{"compound": "Pd6Cu2In", "space_group": "C2/m", "method": "DFT (r2SCAN)", "average atomic basin volume of palladium from Bader analysis [Å3]": 15.8, "average atomic basin volume of copper from Bader analysis [Å3]": 11.7, "average atomic basin volume of indium from Bader analysis [Å3]": 14.4}
{"compound": "Ba2CdB6O12", "space_group": "R-3", "method": "DFT (r2SCAN)", "average atomic basin volume of barium from Bader analysis [Å3]": 24.2, "average atomic basin volume of cadmium from Bader analysis [Å3]": 14.3, "average atomic basin volume of boron from Bader analysis [Å3]": 1.6, "average atomic basin volume of oxygen from Bader analysis [Å3]": 15.3}
{"compound": "Cu3Au4Ga2", "space_group": "C2/m", "method": "DFT (r2SCAN)", "average atomic basin volume of copper from Bader analysis [Å3]": 11.6, "average atomic basin volume of gold from Bader analysis [Å3]": 18.8, "average atomic basin volume of gallium from Bader analysis [Å3]": 12.4}
{"compound": "terbium osmium iodide Tb6OsI10", "space_group": "P-1", "method": "r2SCAN+rVV10", "average atomic basin volume of terbium from Bader analysis [Å3]": 18.7, "average atomic basin volume of osmium from Bader analysis [Å3]": 36.9, "average atomic basin volume of iodine from Bader analysis [Å3]": 47.4}
{"compound": "MgFeAlO4", "space_group": "Imma", "method": "r2SCAN+U", "average atomic basin volume of magnesium from Bader analysis [Å3]": 4.3, "average atomic basin volume of iron from Bader analysis [Å3]": 9.4, "average atomic basin volume of aluminum from Bader analysis [Å3]": 3.2, "average atomic basin volume of oxygen from Bader analysis [Å3]": 13.1}
{"compound": "intermetallic Ba3Au2In", "space_group": "P4/mmm", "method": "DFT (r2SCAN)", "average atomic basin volume of barium from Bader analysis [Å3]": 28.6, "average atomic basin volume of gold from Bader analysis [Å3]": 36.8, "average atomic basin volume of indium from Bader analysis [Å3]": 44.1}
{"compound": "Mg3V5O4(BO3)4", "space_group": "P1", "method": "r2SCAN+U", "average atomic basin volume of magnesium from Bader analysis [Å3]": 4.6, "average atomic basin volume of vanadium from Bader analysis [Å3]": 8.3, "average atomic basin volume of boron from Bader analysis [Å3]": 1.5, "average atomic basin volume of oxygen from Bader analysis [Å3]": 13.0}
{"compound": "Ba3Si3ON5Cl", "space_group": "Cc", "method": "DFT (r2SCAN)", "average atomic basin volume of barium from Bader analysis [Å3]": 25.4, "average atomic basin volume of silicon from Bader analysis [Å3]": 3.2, "average atomic basin volume of oxygen from Bader analysis [Å3]": 14.2, "average atomic basin volume of nitrogen from Bader analysis [Å3]": 17.7, "average atomic basin volume of chlorine from Bader analysis [Å3]": 28.3}
{"compound": "intermetallic BaMgGa", "space_group": "Pnma", "method": "DFT (r2SCAN)", "average atomic basin volume of barium from Bader analysis [Å3]": 30.6, "average atomic basin volume of magnesium from Bader analysis [Å3]": 12.1, "average atomic basin volume of gallium from Bader analysis [Å3]": 46.1}
{"compound": "Na2WO2F4", "space_group": "Pbcn", "method": "DFT (r2SCAN)", "average atomic basin volume of sodium from Bader analysis [Å3]": 8.3, "average atomic basin volume of tungsten from Bader analysis [Å3]": 8.9, "average atomic basin volume of oxygen from Bader analysis [Å3]": 16.7, "average atomic basin volume of fluorine from Bader analysis [Å3]": 16.0}
{"compound": "ordered Hf1.5Zr0.5CSb", "space_group": "P3m1", "method": "DFT (r2SCAN)", "average atomic basin volume of hafnium from Bader analysis [Å3]": 13.4, "average atomic basin volume of zirconium from Bader analysis [Å3]": 13.8, "average atomic basin volume of carbon from Bader analysis [Å3]": 15.0, "average atomic basin volume of antimony from Bader analysis [Å3]": 28.0}
{"compound": "Rb3Tl2Cl3F2", "space_group": "I4/mmm", "method": "r2SCAN+rVV10", "average atomic basin volume of rubidium from Bader analysis [Å3]": 28.6, "average atomic basin volume of thallium from Bader analysis [Å3]": 35.3, "average atomic basin volume of chlorine from Bader analysis [Å3]": 38.9, "average atomic basin volume of fluorine from Bader analysis [Å3]": 16.9}